DFT results

1. CdCs2O2 (I4/mmm, No. 139): MACE-MPA-0 (machine-learned potential) (remark: without LO-TO splitting) highest zone-center phonon frequency 606 cm⁻¹
2. Heusler VGaFe2, (001) in-plane biaxial strain of -0.75%: PET-MAD-S 1.6 (machine-learned potential) (remark: without LO-TO splitting) highest zone-center phonon frequency 318 cm⁻¹